| Crystal | System | Theory | Remark | Electron potential energy in vacuum outside the positive polar surface minus that outside the negative one [eV] |
|---|---|---|---|---|
| isolated slab with 6 metal-atom layers built from bulk ferroelectric Pca21 HfO2 in the (001) orientation | polar axis c, with 1 × (Cl⁻ added on the positive face and H⁺ added on the negative face) per 26 Å² cell | r²SCAN on r²SCAN+rVV10 geometries | not checked against measurements; sensitive to the arrangement of H | 0.40 |